{"compound": "ordered CdSe0.75S0.25", "space_group": "P-43m", "method": "PBEsol", "θD from elastic constants [K]": 188.6}
{"compound": "L10 PdPt", "space_group": "P4/mmm", "method": "MACE-MPA-0 (machine-learned potential)", "θD from elastic constants [K]": 257.7}
{"compound": "Ga2Al2As3Sb", "space_group": "Pmm2", "method": "GFN1-xTB (tight binding)", "θD from elastic constants [K]": 272.8}
{"compound": "Al2In2AsSb3", "space_group": "Amm2", "method": "PBEsol", "remark": "doubtful", "θD from elastic constants [K]": 226.0}
{"compound": "Y2ScInN4", "space_group": "R-3m", "method": "PBEsol", "θD from elastic constants [K]": 584.8}
{"compound": "MgCuAg", "space_group": "Imma", "method": "PET-OMat-S (machine-learned potential)", "θD from elastic constants [K]": 271.8}
{"compound": "Ba2SrCaTi4O12", "space_group": "Imm2", "method": "rigid-ion Morse (force field)", "remark": "doubtful", "θD from elastic constants [K]": 592.2}
{"compound": "CdYO2Br", "space_group": "P2_1/m", "method": "PBEsol", "θD from elastic constants [K]": 227.6}
{"compound": "InGaAl2O6", "space_group": "Cm", "method": "MACE-MPA-0 (machine-learned potential)", "θD from elastic constants [K]": 539.8}
{"compound": "HfZr2WO8", "space_group": "P-4m2", "method": "PET-OMat-S (machine-learned potential)", "θD from elastic constants [K]": 498.9}
{"compound": "YSc2AlN4", "space_group": "Cmmm", "method": "PBE", "θD from elastic constants [K]": 745.8}
{"compound": "PdAgCuIn", "space_group": "P3m1", "method": "PBE", "θD from elastic constants [K]": 223.3}
{"compound": "Y6Tl2SiC", "space_group": "Fm-3m", "method": "PET-MAD-S 1.6 (machine-learned potential)", "θD from elastic constants [K]": 295.0}
{"compound": "Ga2Al3P4As", "space_group": "R3m", "method": "PET-OMAD-S (machine-learned potential)", "θD from elastic constants [K]": 427.2}
{"compound": "RhCoPtAl3", "space_group": "Immm", "method": "PET-OMat-S (machine-learned potential)", "θD from elastic constants [K]": 388.5}
{"compound": "CoNiPd2", "space_group": "Pmm2", "method": "EAM (force field)", "θD from elastic constants [K]": 309.7}
{"compound": "FeCoPdNi", "space_group": "Pm", "method": "EAM (force field)", "remark": "doubtful: it relaxed to a cell whose proportions differ from the given one's by over 8%", "θD from elastic constants [K]": 313.1}
{"compound": "Ga2AsN", "space_group": "P-4m2", "method": "PBEsol", "θD from elastic constants [K]": 383.5}
{"compound": "Sc2CN", "space_group": "P4/mmm", "method": "MACE-MPA-0 (machine-learned potential)", "θD from elastic constants [K]": 730.5}
{"compound": "Ba2ZrPbO6", "space_group": "I4/m", "method": "r2SCAN+rVV10", "θD from elastic constants [K]": 417.9}
{"compound": "SrPbNb2O6", "space_group": "Fm-3m", "method": "r2SCAN", "θD from elastic constants [K]": 414.4}
{"compound": "Ag2P2TeS5", "space_group": "Cm", "method": "PET-OMat-S (machine-learned potential)", "θD from elastic constants [K]": 161.5}
{"compound": "Y2NiPtSb2", "space_group": "P-4m2", "method": "PBE", "θD from elastic constants [K]": 290.3}
{"compound": "Sc2AlN3", "space_group": "Immm", "method": "PBEsol", "θD from elastic constants [K]": 924.5}
{"compound": "ordered Sn0.5Si0.5O2", "space_group": "P2_1", "method": "MACE-MPA-0 (machine-learned potential)", "θD from elastic constants [K]": 367.2}